Calculated properties

## LuGaAl2O6 in #160
N12 results
remark: doubtful: it includes the strain energy of another functional's geometry
E_form: -2.7 eV atom⁻¹

## Si2N2O in Cmc21, -1% uniaxial strain along [001]
DFT (r2SCAN) results
maximum distance from O to its first-shell neighbors: 1.626 Å
average lateral strain: 0.111 %

## Nb3Ru in #225
hybrid DFT (HSE06) results
volume: 16 Å3/atom

## LuSi in Cmcm
hybrid DFT (HSE06) results
remark: without LO-TO splitting
highest-frequency Γ mode without LO–TO splitting: 367 cm⁻¹

## CoAuIn3 in #156, at 6 GPa
DFT (PBEsol) results
density of states N(E) averaged over approximately E_F ± 0.2 eV: 0.323 states/eV per atom
polarization-averaged intraband plasma energy: 4.349 eV
Drude ħω_p (ab-plane component): 4.786 eV
c-axis unscreened plasma energy: 3.305 eV
mean ρ_0 × λ over crystal directions: 18.50 10⁻¹⁶ Ω m²
in-plane ρλ product: 15.47 10⁻¹⁶ Ω m²

## In2At3 in #141
HSE03 results
remark: doubtful: the k-mesh, or the interpolation on it, may be too coarse
density of states N(E) averaged over approximately E_F ± 0.2 eV: 0.076 states/eV per atom

## CaPb2Br5Cl in #8
DFT (r2SCAN) results
remark: without LO-TO splitting
highest-frequency Γ mode without LO–TO splitting: 227 cm⁻¹

## ZrPtSSe3 in #156
SCAN+rVV10 results
calculated energy band gap: 0.3 eV